First-principles data

hydroxylated monoclinic HfO2(001), with 7.6 bridging OH per nm², surface Hf atom (bonded to 6 O, and to O of the adsorbate; 1.1 Å below the adsorbate-free surface's top heavy atom) beside intact adsorbed MeOH, coverage 0.95 per nm² | r2SCAN+rVV10 | min. Hf-O bond distance: 1.98 angstrom | longest Hf–O bond: 2.24 angstrom | Hf–O(ads) bond length: 2.36 angstrom